Calculated properties

- PtFeO2, (11-20) surface slab, roughly 8 angstroms thick, using the ordered phase's crystallographic axes, outermost iron atoms replaced by cobalt: vdW-DF2 net magnetization 0.35 μ_B/atom
- tetragonal Tl2MnCl2Br4 (No. 139): HISS net magnetization 0.33 μ_B/atom
- Co2Ag2Cu, (001) surface slab, roughly 11 angstroms thick, using the ordered phase's crystallographic axes, outermost silver atoms replaced by indium: HSE net magnetization 0.77 μ_B/atom
- FeCo4, (0001) surface slab, approximately 8 Å thick, {111} in cubic notation: DFT-LDA net magnetization 1.90 μ_B/atom